{"compound": "Li2CaMnCl6", "space_group": "R3", "method": "r2SCAN + spin-orbit coupling", "magnetic anisotropy constant [MJ/m³]": -0.0022, "magnetic anisotropy energy [meV per magnetic atom]": -0.0031}
{"compound": "tetragonal BaTiO3", "space_group": "P4mm", "system": "interstitial O, in the growth that favours it most", "method": "r2SCAN with HSE06 band edges", "remark": "By its imaginary polar vibration the perfect crystal would distort at 0 K, and these numbers are for the undistorted form", "formation energy with Fermi level at valence band top (charge +1) [eV]": 2.04, "formation energy with Fermi level at valence band top (charge 0) [eV]": 2.87, "formation energy with Fermi level at valence band top (charge -1) [eV]": 5.96, "formation energy with Fermi level at valence band top (charge -2) [eV]": 7.87}
{"compound": "Ag1 Ir2 La5", "space_group": "I4/mcm, tetragonal", "method": "DFT-r2SCAN", "field gradient Vzz (Ir) [×10²¹ V/m²]": -6.52, "field gradient's asymmetry (Ir)": 0.98, "quadrupole coupling size (Ir) [MHz]": 129, "highest NQR line (Ir) [MHz]": 74.0}
{"compound": "kyanite (Al2SiO5)", "space_group": "P-1", "system": "N on O's site, site 2i at 0.26 0.5 0.72, in the growth that favours it most", "method": "r2SCAN with HSE06 band edges", "formation energy with Fermi level at valence band top (charge +2) [eV]": 0.54}
{"compound": "Rb3In2Bi3", "space_group": "Cmcm", "method": "r2SCAN+rVV10", "states at Fermi level with spin-orbit coupling [per eV per atom]": 0.05}
{"compound": "Ca1 S4 Y2", "space_group": "Pnma, orthorhombic", "method": "r2SCAN + spin-orbit coupling", "undoped Seebeck coefficient (a, 900 K) [μV/K]": -738, "undoped Seebeck coefficient (b, 900 K) [μV/K]": -940, "undoped Seebeck coefficient (c, 900 K) [μV/K]": 430}
{"compound": "O8 Sn1 Ti3", "space_group": "Immm, orthorhombic", "system": "neutral V_Ti, 2a site (0, 0, 0), Ti-rich conditions", "method": "DFT-r2SCAN", "formation energy [eV]": 13.96}
{"compound": "BiBrTe/In2Se3-tet vdW heterojunction", "method": "r2SCAN+rVV10 with HSE06 band edges", "electron barrier from the lower sheet into the upper [eV]": -0.646}
{"compound": "Pt4 Rh2 W1", "space_group": "C2/m, monoclinic", "method": "DFT-r2SCAN", "field gradient's asymmetry (W)": 0.38}
{"compound": "Hf1 Ir4 Sn6", "space_group": "I-42m, tetragonal", "system": "193Ir Mössbauer resonance", "method": "DFT-r2SCAN", "quadrupole splitting (Ir) [mm/s]": -0.85, "field gradient Vzz (Ir) [×10²¹ V/m²]": -5.46, "field gradient's asymmetry (Ir)": 0.19}
{"compound": "Au1 Fr3 Si4", "space_group": "Pmmn, orthorhombic", "method": "DFT-r2SCAN", "field gradient Vzz (Au) [×10²¹ V/m²]": -49.6, "field gradient's asymmetry (Au)": 0.09, "quadrupole coupling size (Au) [MHz]": 656, "highest NQR line (Au) [MHz]": 328}
{"compound": "As1 Bi3 Te6", "space_group": "R3m, rhombohedral", "system": "n-type conduction", "method": "HSE06 + spin-orbit coupling", "highest power factor over relaxation time (300 K) [×10¹⁰ W/(m K² s)]": 4.0, "highest power factor over relaxation time (600 K) [×10¹⁰ W/(m K² s)]": 9.1, "highest power factor over relaxation time (900 K) [×10¹⁰ W/(m K² s)]": 19}
{"compound": "calcium metaborate-I", "system": "at T = 300 K", "method": "DFT-r2SCAN", "frequency below which heat is carried in 100 nm grains (50%) [cm-1]": 235}
{"compound": "Sb4 Si1 Te7", "space_group": "P-3m1, trigonal", "system": "holes", "method": "r2SCAN + spin-orbit coupling", "remark": "The undoped crystal's own electrons and holes change the coefficient by 10 μV/K or more up to 10¹⁸ per cm³ at 300 K, up to 10¹⁹ at 600 K and up to 10²⁰ at 900 K, and the second set's often at heavier doping and lower temperature too. Those values hang on the gap, and on giving electrons and holes the same relaxation time. r2SCAN usually makes a gap too narrow. HSE06 gives these bands a gap of 0.08 eV", "Seebeck coefficient at 900 K (doping 1e+19 per cm³) [μV/K]": 80}
{"compound": "Ag3 Au2 Sr1", "space_group": "P6/mmm, hexagonal", "method": "DFT-r2SCAN", "field gradient Vzz (Au) [×10²¹ V/m²]": -22.9, "field gradient's asymmetry (Au)": 0.00, "quadrupole coupling size (Au) [MHz]": 302, "highest NQR line (Au) [MHz]": 151}
{"compound": "LiI (lithium iodide)", "space_group": "Fm-3m, cubic", "experiment": "zone-centre TO phonon = 144 cm⁻¹ (NaCl structure)", "method": "AM05", "TO phonon at Γ [cm⁻¹]": 134}
{"compound": "Ba6 In2 Mg1", "space_group": "C2/m, monoclinic", "method": "DFT-r2SCAN", "field gradient Vzz (Mg) [×10²¹ V/m²]": -1.85, "field gradient's asymmetry (Mg)": 0.00, "quadrupole coupling size (Mg) [MHz]": 8.88, "highest NQR line (Mg) [MHz]": 2.66, "field gradient Vzz (In) [×10²¹ V/m²]": -5.11, "field gradient's asymmetry (In)": 0.45}
{"compound": "Ca1 F6 V1", "space_group": "P-1, triclinic", "method": "r2SCAN+U", "rms displacement at 298 K (F, a) [Å]": 0.172, "rms displacement at 298 K (F, b) [Å]": 0.171, "rms displacement at 298 K (F, c) [Å]": 0.170}
{"compound": "open-framework silicon (Si24)", "system": "Al_Si, Wyckoff position 8f (0, 0.43, 0.16)", "experiment": "Si (diamond, Fd-3m): defect level above the valence band = 0.067 eV (single crystal, for Al, acceptor)", "method": "r2SCAN with HSE06 band edges", "transition level above valence band (0/-1) [eV]": 0.03}
{"compound": "Ba1 Br1 Co1 O2", "space_group": "Cmcm, orthorhombic", "method": "r2SCAN + spin-orbit coupling", "magnetic anisotropy constant [MJ/m³]": 0.031, "magnetic anisotropy energy [meV per magnetic atom]": 0.022}
{"compound": "Ba4 Cu1 Pt1 Zn2", "space_group": "Amm2, orthorhombic", "method": "r2SCAN+rVV10", "formation energy [eV/atom]": -0.34}
{"compound": "La5CoAu2", "space_group": "Pbam", "method": "DFT-r2SCAN", "field gradient Vzz (Au) [×10²¹ V/m²]": 27.2, "field gradient's asymmetry (Au)": 0.60}
{"compound": "TiN on Ga2AsSb(001)", "method": "r2SCAN with HSE06 band edges", "remark": "this method failed a lab check: a barrier's change between two contacts on one III–V crystal; this method failed a lab check: a barrier's change between two nitrides or other such compounds on Si or Ge", "electron barrier [eV]": 0.39, "hole barrier [eV]": 0.02}
{"compound": "Fe1 Ga3 V12", "space_group": "Pmmm, orthorhombic", "method": "r2SCAN + spin-orbit coupling", "magnetic anisotropy constant [MJ/m³]": 0.0075, "magnetic anisotropy energy [meV per magnetic atom]": 0.0098}